Calculated properties

- AlN (aluminium nitride) (P6_3mc), ordered Ge-for-Al substitution (1 per 8 Al sites), wurtzite phase, neutral Al7GeN8 cell with P3m1 symmetry, sheared on the (10-10) plane in the [-12-10] direction, all other stresses relaxed to zero: RPBE Cauchy shear stress at 1.4% shear strain 1.06 GPa, Cauchy shear stress at 3.5% shear strain 2.71 GPa, Cauchy shear stress at 7% shear strain 5.76 GPa, Cauchy shear stress at 10.5% shear strain 8.77 GPa, Cauchy shear stress at 14% shear strain 11.5 GPa, Cauchy shear stress at 17.5% shear strain 13.7 GPa
- Si (elemental silicon) (Fd-3m), ordered Mg-for-Si substitution (1 per 16 Si sites), Si15Mg (F-43m), uncharged cell, pure shear stress on (111) along [11-2], other stresses zero: RPBE Cauchy shear stress at 1.4% shear strain 0.39 GPa, Cauchy shear stress at 3.5% shear strain 0.99 GPa, Cauchy shear stress at 7% shear strain 2.02 GPa, Cauchy shear stress at 10.5% shear strain 2.96 GPa, Cauchy shear stress at 14% shear strain 3.78 GPa, Cauchy shear stress at 17.5% shear strain 4.29 GPa